Within PET-MAD-S 1.6 (machine-learned potential), hcp zinc in P63/mmc (+4.5% (11-20) biaxial strain) (remark: doubtful: it relaxed to a cell whose proportions differ from the given one's by over 8%) is found to have a ΔE vs. the undeformed cell of 25.52 meV per atom and a direction-averaged in-plane stress σ_ip (positive for tension) of 5.521 GPa.
Within GFN1-xTB (tight binding), gray tin (tin) (-1% (001) biaxial strain) is found to have a ΔE vs. the undeformed cell of 1.277 meV per atom and a direction-averaged in-plane stress σ_ip (positive for tension) of -0.596 GPa.
Within PET-OMAD-S (machine-learned potential), magnesium germanium nitride in R-3m (uniaxially strained by -0.8% along [0001]) is found to have a ΔE vs. the undeformed cell of 0.847 meV per atom and a uniaxial tensile stress (negative in compression) of -3.567 GPa.
Within PBEsol+D3, MgZnO2 in P3m1 (+3% uniaxial strain along [0001]) is found to have a ΔE vs. the undeformed cell of 2.484 meV per atom and a uniaxial tensile stress (negative in compression) of 2.625 GPa.
shandite Ni3Sn2S2 (uniaxially strained by -1.2% along [0001]) was studied in MACE-MPA-0 (machine-learned potential), where its ΔE vs. the undeformed cell equals 0.816 meV per atom and its uniaxial tensile stress (negative in compression) equals -1.340 GPa.
Within PBE+D4, beryllium telluride in F-43m (+3.6% (110) biaxial strain) is found to have a ΔE vs. the undeformed cell of 23.56 meV per atom and a direction-averaged in-plane stress σ_ip (positive for tension) of 4.574 GPa.
indium nitride (+2.4% (0001) biaxial strain) was studied in GFN1-xTB (tight binding), where its ΔE vs. the undeformed cell equals 8.055 meV per atom and its direction-averaged in-plane stress σ_ip (positive for tension) equals 3.011 GPa.
Au5Sn in R32 (+2.4% uniaxial strain along [0001]) was studied in MACE-MPA-0 (machine-learned potential), where its ΔE vs. the undeformed cell equals 0.897 meV per atom and its uniaxial tensile stress (negative in compression) equals 0.602 GPa.
brucite MgH2O2 in P-3m1 (+1.2% shear strain between [11-20] and [1-100]) was studied in r2SCAN+D3(BJ), where its ΔE vs. the undeformed cell equals 0.229 meV per atom and its shear stress τ equals 0.795 GPa.
Within PET-MAD-S 1.6+D3(BJ) (machine-learned potential), Ga1 In1 N3 Sc1 in P3m1 (+1.5% (0001) biaxial strain) is found to have a ΔE vs. the undeformed cell of 7.490 meV per atom and a direction-averaged in-plane stress σ_ip (positive for tension) of 7.123 GPa.
α-titanium (+1.6% biaxial strain parallel to (0001), zero out-of-plane strain) was studied in GFN1-xTB (tight binding), where its ΔE vs. the undeformed cell equals 11.48 meV per atom and its direction-averaged in-plane stress σ_ip (positive for tension) equals 5.465 GPa.
Within PW91, zinc oxide (-1.5% biaxial strain parallel to (0001), zero out-of-plane strain) is found to have a ΔE vs. the undeformed cell of 5.940 meV per atom and a direction-averaged in-plane stress σ_ip (positive for tension) of -4.799 GPa.